DFT results

Within r2SCAN meta-GGA, monoclinic V$_2$MoO$_8$ (space group C2/m) is found to have a bulk modulus of 169 GPa.

Rh3Sn (space group I4/mmm) was studied in r2SCAN meta-GGA, where its bulk modulus equals 225 GPa.

Within r²SCAN+rVV10, Mo5P3 (space group P21/m) (no spin) is found to have a density of 8.10 g/cm³, a cohesive energy of 5.56 eV/atom and a states at Fermi level of 0.464 per eV per atom.

Within r²SCAN+rVV10, ZnMn2SiS5 (space group Cmm2) is found to have a largest atomic moment of 4.10 μB, a magnetisation of 0.00 T and a lead of parallel spins over the best other order of -126 meV per magnetic atom.

clinopyroxene MgGeO3 (space group C2/c) was studied in r2SCAN meta-GGA, where its shear modulus equals 74 GPa and its Young's modulus equals 186 GPa.

cubic PdTl$_6$Te$_2$ (space group Fm$\bar{3}$m) was studied in r²SCAN+rVV10, where its density equals 9.83 g/cm³, its energy above competing phases equals 73 meV/atom, its cohesive energy equals 2.83 eV/atom and its states at Fermi level equals 0.24 per eV per atom.

Within HSE06 hybrid DFT, monoclinic NaSrGd$_2$Y$_3$O$_5$Cl$_6$ (space group Cm) is found to have a calculated least direct gap of 0.68 eV, a density of 4.09 g/cm³ and an energy above competing phases of 69 meV/atom.

CoMnBO5 (space group P21/c) was studied in r2SCAN meta-GGA, where its density equals 5.03 g/cm³, its energy above competing phases equals 26 meV/atom and its cohesive energy equals 5.48 eV/atom.